DFT results

At the an optimally tuned hybrid (PBE-based) level, LuCuZn2Te4 (R3m) shows an optimally tuned short-range exact-exchange fraction of 38.7 % and a Wannier spread Ω of the orbital used for tuning of 3.21 Å².
According to an optimally tuned hybrid (PBE-based), AgCuSb2Se4 (P21/m, monoclinic) has an optimally tuned short-range exact-exchange fraction of 25.0 % and a Wannier spread Ω of the orbital used for tuning of 3.53 Å².
At the an optimally tuned hybrid (PBE-based) level, AgCdZnAlTe4 (I-4) shows an optimally tuned short-range exact-exchange fraction of 35.0 % and a Wannier spread Ω of the orbital used for tuning of 3.49 Å².
At the an optimally tuned hybrid (PBE-based) level, Na4GaAlTa2O10 (Pmc21, orthorhombic) shows an optimally tuned short-range exact-exchange fraction of 31.5 %.
According to an optimally tuned hybrid (PBE-based), Y2Zr2O7 (Fd-3m, cubic) has an optimally tuned short-range exact-exchange fraction of 26.0 % and a Wannier spread Ω of the orbital used for tuning of 1.16 Å².
According to an optimally tuned hybrid (PBE-based), Hg(IO3)2 (P21, monoclinic) has an optimally tuned short-range exact-exchange fraction of 23.9 % and a Wannier spread Ω of the orbital used for tuning of 0.93 Å².
At the an optimally tuned hybrid (PBE-based) level, InP shows an optimally tuned short-range exact-exchange fraction of 22.0 % and a Wannier spread Ω of the orbital used for tuning of 3.80 Å².
At the an optimally tuned hybrid (PBE-based) level, Y2ScH3O3 (Imm2, orthorhombic) shows an optimally tuned short-range exact-exchange fraction of 37.3 % and a Wannier spread Ω of the orbital used for tuning of 1.55 Å².
According to an optimally tuned hybrid (PBE-based), chalcopyrite AgInSe2 has an optimally tuned short-range exact-exchange fraction of 30.9 % and a Wannier spread Ω of the orbital used for tuning of 2.55 Å².
At the an optimally tuned hybrid (PBE-based) level, CsSrAsO3 (P213, cubic) shows an optimally tuned short-range exact-exchange fraction of 36.2 % and a Wannier spread Ω of the orbital used for tuning of 3.78 Å².
According to an optimally tuned hybrid (PBE-based), Ag2HgSiTeS3 (Cm, monoclinic) has an optimally tuned short-range exact-exchange fraction of 29.5 % and a Wannier spread Ω of the orbital used for tuning of 2.96 Å².
At the an optimally tuned hybrid (PBE-based) level, RbSi3As3 (Pmn21, orthorhombic) shows an optimally tuned short-range exact-exchange fraction of 28.8 % and a Wannier spread Ω of the orbital used for tuning of 3.50 Å².
At the an optimally tuned hybrid (PBE-based) level, Hg2GeSe4 (I-42m, tetragonal) shows an optimally tuned short-range exact-exchange fraction of 26.6 % and a Wannier spread Ω of the orbital used for tuning of 2.71 Å².
At the an optimally tuned hybrid (PBE-based) level, NaCd2AlTe4 (Pmn21, orthorhombic) shows an optimally tuned short-range exact-exchange fraction of 38.4 % and a Wannier spread Ω of the orbital used for tuning of 2.95 Å².
At the an optimally tuned hybrid (PBE-based) level, K2YScO4 (R-3m, rhombohedral) shows an optimally tuned short-range exact-exchange fraction of 26.5 % and a Wannier spread Ω of the orbital used for tuning of 1.21 Å².
At the an optimally tuned hybrid (PBE-based) level, Te3SeO8 (P-1, triclinic) shows an optimally tuned short-range exact-exchange fraction of 24.3 % and a Wannier spread Ω of the orbital used for tuning of 0.95 Å².
According to an optimally tuned hybrid (PBE-based), In2GaSiS3 (P-3m1, trigonal) has an optimally tuned short-range exact-exchange fraction of 26.2 % and a Wannier spread Ω of the orbital used for tuning of 2.22 Å².
According to an optimally tuned hybrid (PBE-based), Al4As2S3 (Cc, monoclinic) has an optimally tuned short-range exact-exchange fraction of 38.0 % and a Wannier spread Ω of the orbital used for tuning of 1.98 Å².
According to an optimally tuned hybrid (PBE-based), La4Si2O7S3 (I41/amd, tetragonal) has an optimally tuned short-range exact-exchange fraction of 33.1 % and a Wannier spread Ω of the orbital used for tuning of 2.37 Å².
According to an optimally tuned hybrid (PBE-based), In2Ga4O9 (P-3c1, trigonal) has an optimally tuned short-range exact-exchange fraction of 24.4 % and a Wannier spread Ω of the orbital used for tuning of 1.36 Å².
According to an optimally tuned hybrid (PBE-based), Ag2ZnSiTe4 (I-4) has an optimally tuned short-range exact-exchange fraction of 32.1 % and a Wannier spread Ω of the orbital used for tuning of 3.20 Å².
According to an optimally tuned hybrid (PBE-based), YInO3 (P63cm, hexagonal) has an optimally tuned short-range exact-exchange fraction of 26.0 % and a Wannier spread Ω of the orbital used for tuning of 1.20 Å².
At the an optimally tuned hybrid (PBE-based) level, CsMgP7 (P212121, orthorhombic) shows an optimally tuned short-range exact-exchange fraction of 25.6 % and a Wannier spread Ω of the orbital used for tuning of 3.75 Å².
At the an optimally tuned hybrid (PBE-based) level, Si2O3Se (Ima2) shows an optimally tuned short-range exact-exchange fraction of 49.9 % and a Wannier spread Ω of the orbital used for tuning of 3.02 Å².
According to an optimally tuned hybrid (PBE-based), wurtzite BAs has an optimally tuned short-range exact-exchange fraction of 22.8 % and a Wannier spread Ω of the orbital used for tuning of 3.17 Å².
At the an optimally tuned hybrid (PBE-based) level, BaGa3AlThN6 (P1, triclinic) shows an optimally tuned short-range exact-exchange fraction of 18.4 % and a Wannier spread Ω of the orbital used for tuning of 2.22 Å².
According to an optimally tuned hybrid (PBE-based), Ba4Al6O13 (P63mc, hexagonal) has an optimally tuned short-range exact-exchange fraction of 20.0 % and a Wannier spread Ω of the orbital used for tuning of 1.63 Å².
According to an optimally tuned hybrid (PBE-based), orthorhombic Sc2Mo3O12 has an optimally tuned short-range exact-exchange fraction of 24.8 % and a Wannier spread Ω of the orbital used for tuning of 1.07 Å².
At the an optimally tuned hybrid (PBE-based) level, CuCdBS3 (Cc) shows an optimally tuned short-range exact-exchange fraction of 25.8 % and a Wannier spread Ω of the orbital used for tuning of 0.86 Å².
At the an optimally tuned hybrid (PBE-based) level, Zn2GeSe4 (I-42m) shows an optimally tuned short-range exact-exchange fraction of 31.2 % and a Wannier spread Ω of the orbital used for tuning of 2.91 Å².
According to an optimally tuned hybrid (PBE-based), Hf3SiO8 (P-43m, cubic) has an optimally tuned short-range exact-exchange fraction of 26.3 % and a Wannier spread Ω of the orbital used for tuning of 1.18 Å².
According to an optimally tuned hybrid (PBE-based), rock-salt CaTe (Fm-3m) has an optimally tuned short-range exact-exchange fraction of 39.8 % and a Wannier spread Ω of the orbital used for tuning of 2.99 Å².